First-principles data

Crystal, System, Functional, Remark, Result
amorphous SiO2 with 4.1 OH per nm², "Cl atom (in Cl4HOSi2; bonded to Si; one of 4 alike) of the adsorbed product of the step O-Si(SiCl3)Cl2* + H2O → O-Si(SiCl3)Cl(OH)* + HCl (earlier: Si2Cl6 binds at O-H and loses Cl as HCl; SiCl3 = trichlorosilyl), coverage 0.69 per nm²", PBEsol ΔSCF on r2SCAN+rVV10 geometries, "not checked against measurements; one small patch, and a learned potential made the glass; the surface is metastable, as it has a lower form; the product may have lower forms", core-level Cl 2p3/2 binding-energy shift (relative to Cl bonded to Si in gaseous Si2Cl6) -0.73 eV
amorphous Al2O3 surface with F at an areal density of 7.2 atoms/nm², "Cl atom (bonded to Al, and to Al of the surface) of intact adsorbed AlCl3, coverage 0.90 per nm²", HSE06 ΔSCF on r2SCAN+rVV10 geometries, "not checked against measurements; one small patch, and a learned potential made the glass; the surface is metastable, as it has a lower form; a bond of the surface opens", core-level Cl 2p3/2 binding-energy shift (relative to Cl bonded to Al in gaseous AlCl3) -0.27 eV
bare monoclinic HfO2(-111), "Cl atom (bonded to Si; Cl-Si 2.11 Å) of intact adsorbed SiCl4, coverage 0.76 per nm²", PBEsol ΔSCF on r2SCAN+rVV10 geometries, "not checked against measurements; at best metastable, as a reacted form is lower", core-level Cl 2p3/2 binding-energy shift (relative to Cl bonded to Si in gaseous SiCl4) -2.44 eV
uncovered (110) face of molybdenum, "Cl atom (bonded to Ti, and to 3 Mo of the surface; one of 2 alike) of intact adsorbed TiCl4, coverage 0.89 per nm²", PBEsol ΔSCF on r2SCAN+rVV10 geometries, "not checked against measurements; partly dissociated, with a bond stretched by over 18%; at best metastable, as a reacted form is lower", "core-level Cl 2p3/2 binding-energy shift (relative to Cl bonded to Ti in gaseous TiCl4, after adding the adsorbate-free surface's work function) -1.67 eV"
clean CoSi2(111) with the surface stacking sequence Si/Co/Si, "Cl atom (bonded to Zr, and to Si of the surface; one of 2 alike) of intact adsorbed ZrCl4, coverage 0.91 per nm²", r2SCAN ΔSCF on r2SCAN+rVV10 geometries, "not checked against measurements; at best metastable, as a reacted form is lower", "core-level Cl 2p3/2 binding-energy shift (relative to Cl bonded to Zr in gaseous ZrCl4, after adding the adsorbate-free surface's work function) -1.95 eV; initial-state part of the Cl 2p3/2 shift (relative to Cl bonded to Zr in gaseous ZrCl4, after adding the adsorbate-free surface's work function) 0.66 eV; final-state (screening) part of the Cl 2p3/2 shift (relative to Cl bonded to Zr in gaseous ZrCl4, after adding the adsorbate-free surface's work function) -2.61 eV"
pristine (001) facet of C54-type TiSi2, "Cl atom (bonded to Ti of the surface) of reacted SiHCl3 (split into Cl2HSi (on Si and Ti) and Cl (on Ti)), coverage 0.64 per nm²", r2SCAN ΔSCF on r2SCAN+rVV10 geometries, "not checked against measurements; the thin slab distorts; the surface is metastable, as it has a lower form; other products may be lower", "core-level Cl 2p3/2 binding-energy shift (relative to Cl bonded to Si in gaseous SiHCl3, after adding the adsorbate-free surface's work function) -4.70 eV; initial-state part of the Cl 2p3/2 shift (relative to Cl bonded to Si in gaseous SiHCl3, after adding the adsorbate-free surface's work function) -1.74 eV; final-state (screening) part of the Cl 2p3/2 shift (relative to Cl bonded to Si in gaseous SiHCl3, after adding the adsorbate-free surface's work function) -2.96 eV"
adsorbate-free Si(100) with buckled Si-Si dimers in a p(2×2) arrangement, "Cl atom (in Cl4Ta; bonded to Ta; one of 3 alike) of reacted TaCl5 (split into Cl4Ta (on Si) and Cl (on Si)), coverage 0.85 per nm²", HSE06 ΔSCF on r2SCAN+rVV10 geometries, "not checked against measurements; other products may be lower; less sure, as electrons probably drifted into a level that the hole pulls down", "core-level Cl 2p3/2 binding-energy shift (relative to Cl bonded to Ta in gaseous TaCl5, the mean over its unlike such atoms) -1.78 eV"
"fluorinated wurtzite ZnO(10-10), with 11.9 F per nm²", "Cl atom (in Cl3Hf; bonded to Hf, and to Zn of the surface) of reacted HfCl4 (split into Cl3Hf (on F, O and Zn) and Cl (on Zn)), coverage 0.75 per nm²", PBEsol ΔSCF on r2SCAN+rVV10 geometries, "not checked against measurements; the surface is metastable, as it has a lower form; other products may be lower", core-level Cl 2p3/2 binding-energy shift (relative to Cl bonded to Hf in gaseous HfCl4) -0.41 eV